First-principles data

Crystal	Space group	Method	Calculated band gap [eV]
GaAl4P2N3	No. 5	r2SCAN+D3(BJ)	1.84